{"compound": "Cu5Si", "space_group": "Cm", "method": "DFT-r2SCAN", "electron occupation of the 3d subshell per copper atom": 9.8, "mean energy of the filled copper 3d states measured from the Fermi level [eV]": -3.42, "electron occupation of the 3p subshell per silicon atom": 3.3, "mean energy of the filled silicon 3p states measured from the Fermi level [eV]": -4.96}
{"compound": "PdPO₅H", "space_group": "No. 2", "method": "DFT-r2SCAN", "electron occupation of the 2p subshell per oxygen atom": 4.9, "centroid of the occupied O 2p PDOS (E_VBM = 0) [eV]": -3.48}
{"compound": "CoZnSb", "space_group": "F-43m", "method": "DFT-r2SCAN", "electron occupation of the 3d subshell per cobalt atom": 8.2, "mean energy of the filled cobalt 3d states measured from the Fermi level [eV]": -1.39, "electron occupation of the 3d subshell per zinc atom": 10, "mean energy of the filled zinc 3d states measured from the Fermi level [eV]": -7.44, "electron occupation of the 5s subshell per antimony atom": 1.7, "mean energy of the filled antimony 5s states measured from the Fermi level [eV]": -10.06}
{"compound": "Ca11Al14O32", "space_group": "C2", "method": "DFT-r2SCAN", "electron occupation of the 3p subshell per aluminum atom": 0.7, "centroid of the occupied Al 3p PDOS (E_VBM = 0) [eV]": -2.98, "electron occupation of the 2p subshell per oxygen atom": 5.3, "centroid of the occupied O 2p PDOS (E_VBM = 0) [eV]": -1.99}
{"compound": "inverse Heusler AlCuFe₂", "method": "DFT-r2SCAN", "electron occupation of the 3d subshell per iron atom": 6.8, "mean energy of the filled iron 3d states measured from the Fermi level [eV]": -2.50, "electron occupation of the 3d subshell per copper atom": 9.7, "mean energy of the filled copper 3d states measured from the Fermi level [eV]": -3.85, "electron occupation of the 3p subshell per aluminum atom": 2.8, "mean energy of the filled aluminum 3p states measured from the Fermi level [eV]": -3.79}
{"compound": "Pd₂Ni₂TiHf₂As₄", "space_group": "No. 6", "method": "DFT-r2SCAN", "electron occupation of the 4d subshell per palladium atom": 9.2, "mean energy of the filled palladium 4d states measured from the Fermi level [eV]": -3.79, "electron occupation of the 4s subshell per arsenic atom": 1.6, "mean energy of the filled arsenic 4s states measured from the Fermi level [eV]": -12.18, "electron occupation of the 4p subshell per arsenic atom": 3.8, "mean energy of the filled arsenic 4p states measured from the Fermi level [eV]": -4.37}
{"compound": "ZnAuPtBa₂", "space_group": "No. 11", "method": "DFT-r2SCAN", "electron occupation of the 3d subshell per zinc atom": 10, "mean energy of the filled zinc 3d states measured from the Fermi level [eV]": -7.43}
{"compound": "ZrInCoS₃", "space_group": "No. 63", "method": "DFT-r2SCAN", "electron occupation of the 3d subshell per cobalt atom": 7.6, "centroid of the occupied Co 3d PDOS (E_VBM = 0) [eV]": -2.19, "electron occupation of the 5s subshell per indium atom": 1.8, "centroid of the occupied In 5s PDOS (E_VBM = 0) [eV]": -3.56, "electron occupation of the 5p subshell per indium atom": 0.9, "electron occupation of the 4d subshell per zirconium atom": 2.8}
{"compound": "B₃S₃Br₃", "space_group": "No. 14", "method": "r2SCAN+rVV10", "electron occupation of the 2p subshell per boron atom": 2.2, "electron occupation of the 3p subshell per sulfur atom": 4.2, "centroid of the occupied S 3p PDOS (E_VBM = 0) [eV]": -2.50, "electron occupation of the 4p subshell per bromine atom": 5.1, "centroid of the occupied Br 4p PDOS (E_VBM = 0) [eV]": -1.66}
{"compound": "Ba2Ag3In4Ga", "space_group": "P-4m2", "method": "DFT-r2SCAN", "electron occupation of the 5p subshell per barium atom": 6.0, "mean energy of the filled barium 5p states measured from the Fermi level [eV]": -13.76, "electron occupation of the 4d subshell per silver atom": 9.8, "mean energy of the filled silver 4d states measured from the Fermi level [eV]": -4.98, "electron occupation of the 5s subshell per indium atom": 1.4, "mean energy of the filled indium 5s states measured from the Fermi level [eV]": -5.34}
{"compound": "KYbP₂O₇·2H₂O", "space_group": "No. 14", "method": "DFT-r2SCAN", "electron occupation of the 3p subshell per potassium atom": 6.0, "centroid of the occupied K 3p PDOS (E_VBM = 0) [eV]": -11.11, "electron occupation of the 5d subshell per ytterbium atom": 1.2, "centroid of the occupied Yb 5d PDOS (E_VBM = 0) [eV]": -3.64, "electron occupation of the 4f subshell per ytterbium atom": 13, "centroid of the occupied Yb 4f PDOS (E_VBM = 0) [eV]": -1.21}
{"compound": "ZnPdCa₄", "space_group": "No. 123", "method": "DFT-r2SCAN", "electron occupation of the 4d subshell per palladium atom": 9.7, "mean energy of the filled palladium 4d states measured from the Fermi level [eV]": -2.92, "electron occupation of the 3d subshell per zinc atom": 10, "mean energy of the filled zinc 3d states measured from the Fermi level [eV]": -7.21}